Computed values

crystal, case, functional, result
first-order saddle point on the gas-phase ligand-exchange pathway from GaF3 + SiH(CH3)3 to GaHF2 + SiF(CH3)3, S = 0 pathway, ωB97X-D3(BJ), length of the breaking Ga–F bond 1.88 Å; MBO of the breaking Ga–F bond 0.57; length of the breaking Si–H bond 1.86 Å; MBO of the breaking Si–H bond 0.38; r(Ga–H) for the bond being formed 1.63 Å; Mayer bond index for the forming Ga-H bond 0.56
the gas-phase insertion GaF3 + SiHCl → Ga(SiHClF)F2, -, ωB97X-D3(BJ), separation in the product of the gallium and fluorine atoms whose bond was cleaved 3.26 Å; Mayer bond order (MBO) of the cleaved Ga–F bond in the product 0.00; new Ga–Si bond length in the product 2.38 Å; MBO of the newly formed Ga–Si bond in the product 0.90; new Si–F bond length in the product 1.60 Å; MBO of the newly formed Si–F bond in the product 1.13